Computed values

compound; symmetry; system; theory; remark; average electron effective mass [mₑ]
SiGeO4; F-43m; -; PBE+D3(BJ); -; 0.49
In3Ga3P2As2Sb2; Pmn21; (2,2) superlattice; r²SCAN; doubtful: the gap is so narrow that the bands may be inverted; 0.03
Sn2SeS3; C2; -; DFT-LDA; -; 0.31
SbAsSSeI2; P21; (2,2) superlattice; optB88-vdW; -; 0.29
Mg3AsP; Cmme; (1,1) superlattice; GGA-PBE; -; 0.29
CaC2-type BaO2; -; -; rSCAN; -; 0.56
InAlPAs; Pm; -; MS2; -; 0.11
Sn2Pb2SSe3; Pm; (2,2) superlattice; rev-vdW-DF2; -; 0.21
Mo2W2S4Se3Te; Pm; (1,1) superlattice; r2SCAN+D3(BJ); doubtful; 0.53
CsKPtC2; P2/m; 1 + 1 superlattice; GGA-PBE; -; 0.27
KSnP; P63mc; -; LAK; doubtful; 0.17
Mo2W2SeTe7; Pm; 1 + 1 superlattice; GLLB-SC; doubtful; 0.61
SrCaNCl; R3m; -; GGA-PBE; -; 0.60
TiCl4; P2/c; -; vdW-DF-cx; doubtful; 3.81
Sc2InN3; P3m1; -; GGA-PBEsol; -; 0.27
In3GaTeSeS2; P3m1; (1,1) superlattice; DFT-LDA; -; 0.10
SiGeN2O; Cm; (2,2) superlattice; PBE+D3(BJ); -; 0.45
LiBiSn2O6; R3; -; DFT-LDA; -; 0.95
B1 BaTe; -; -; GGA-PBE; -; 0.37
Mg3Zn3SSe5; Cm; (1,1) superlattice; DFT-LDA; -; 0.14
InGaPAs; Pmm2; 1 + 1 superlattice; GGA-PBEsol; doubtful: the gap is so narrow that the bands may be inverted; 0.03
ZnGeAsP; I212121; (1,1) superlattice; GGA-PBEsol; -; 0.06
RbNaLi2Se4; P-6m2; (3,3) superlattice; GGA-PBEsol; -; 0.49
Al2InGaP2As2; R3m; (1,1) superlattice; GGA-PBE; -; 0.10
KAgTa2O6; P4/mmm; (1,1) superlattice; GGA-PBEsol; -; 0.39
KTlTeCl6; F-43m; 1 + 1 superlattice; PW91; -; 0.45
MoWSSe3; P3m1; 1 + 1 superlattice; PBE+D3(BJ); -; 0.53
CdZnS2; P3m1; -; GGA-PBEsol; -; 0.14
NaLiAs2Se4; Cm; (1,1) superlattice; MS2; doubtful; 0.14
CsSnP; P63mc; -; r²SCAN; -; 0.16
Zn2SSe; P-4m2; -; GGA-PBE; -; 0.14
MoWSe2Te2; P-6m2; 1 + 1 superlattice; PBE+D3(BJ); -; 0.71